ωB97M(2) with measured sublimation enthalpies and rev-vdW-DF2's formation energy of the solid run on reaction 2 Ru(chd)(CO)3(g) + 3 SiH2I2(g) → Ru2Si3(s) + 2 chd(g) + 6 CO(g) + 3 H2(g) + 3 I2(g), chd: 1,3-cyclohexadiene (remark: the same calculation in ωB97M-V missed its lab check) finished: heat of reaction at 298 K (ΔH) = 5.44 eV
ωB97M-V with measured sublimation enthalpies run on reaction Mo(CH2CHCH2)Cp(CO)2(g) + 5 NH3(g) → Mo(s) + CH2CCH2(g) + 5 HCN(g) + 2 CO(g) + 8 H2(g) (remark: this method missed its lab check) finished: heat of reaction at 298 K (ΔH) = 10.54 eV